First-principles data

Calculations on Ta3Te (space group Pm-3n) with LAK yield a density of electronic states g(E) within roughly 0.2 eV on either side of the Fermi level of 0.476 states/eV per atom.
With DFT-HSE06, we obtain for PbCoFe2 (space group F-43m) a density of electronic states g(E) within roughly 0.2 eV on either side of the Fermi level of 0.424 states/eV per atom, a spin polarisation in the vicinity of the Fermi level of -56.06 % and a highest spin magnetic moment among all atomic sites of 3.237 Bohr magnetons.